We ran v2-sregTM on a substitutional silicon impurity at the germanium site (SiGe) (site 1 of 3) in La2Ni3AlGe4 (lanthanum nickel aluminum germanide) (space group C222, #21) (1/12 substitution) and found that its electronic DOS in a window of about ±0.4 eV centered on the Fermi energy is 0.422 states/eV per atom.
When Cd substituting for Au (site 1 of 3) in La2Au4Ga3Si (space group C222) (1 in 12) is calculated with r²SCAN+D4+SOC, the electronic DOS in a window of about ±0.4 eV centered on the Fermi energy is 0.440 states/eV per atom.
We ran r2SCAN on IrRh2CoO8 (space group Cmmm) and found that its electronic DOS in a window of about ±0.4 eV centered on the Fermi energy is 0.512 states/eV per atom.
We ran r²SCAN+SOC on intermetallic Zr4Zn3Al (space group P4/mmm, #123) and found that its electronic DOS in a window of about ±0.4 eV centered on the Fermi energy is 0.669 states/eV per atom.
We ran vdW-DF-cx on a substitutional germanium impurity at the arsenic site (GeAs) in Sc2AsO (space group R-3m, #166) (1/7 substitution) and found that its electronic DOS in a window of about ±0.4 eV centered on the Fermi energy is 0.397 states/eV per atom.
When RuP (ruthenium phosphide) (space group C2/m, #12) is calculated with LDA, the electronic DOS in a window of about ±0.4 eV centered on the Fermi energy is 0.488 states/eV per atom.
When a neutral palladium monovacancy (VPd) in intermetallic Ti6PdAu (space group Pm-3, #200) (supercell size: 32 atoms) is calculated with r²SCAN+SOC, the electronic DOS in a window of about ±0.4 eV centered on the Fermi energy is 1.131 states/eV per atom.
We ran r²SCAN+rVV10 on a substitutional silver impurity at the polonium site (AgPo) in PoSe3 (space group Im-3m, #229) (1/16 substitution) (remark: doubtful: the k-mesh, or the interpolation on it, may be too coarse) and found that its electronic DOS in a window of about ±0.4 eV centered on the Fermi energy is 0.418 states/eV per atom.